DFT results

Crystal; Symmetry; System; Theory; Result
rhombohedral ordered In0.5Ga0.5Te; R3m; -; PET-OMAD-S+D3(BJ) (machine-learned potential); formation energy per atom -0.2 eV/atom
tetragonal lithium thallium selenide (Li2TlSe2); I4/mmm; -; PBEsol; formation energy per atom -0.7 eV/atom
cubic calcium hafnium oxide; -; -; revPBE; theoretical min. direct gap 4.099 eV
ordered Hf0.5Zr0.5S2; -; two-dimensional structure; PBEsol; theoretical min. direct gap 1.033 eV
trigonal ordered HfS0.5Se1.5; P3m1; -; rev-vdW-DF2; incompressibility 37 GPa
monoclinic barium bismuth oxide; C2/m; +3% biaxial strain in the (100) plane; PBE; "strain energy 18.86 meV/atom; average in-plane normal stress (+ tensile, − compressive) 5.752 GPa; density of states within about 0.2 eV of the Fermi energy 0.037 states/eV per atom"
trigonal ordered AlP0.5As0.5; P3m1; at 2 GPa; HSE06@PBE; theoretical electronic band gap 2.3 eV
Sb2SSeTe; R3m; +1.5% biaxial strain in the (0001) plane; PBE0@PBE; theoretical electronic band gap 1.0 eV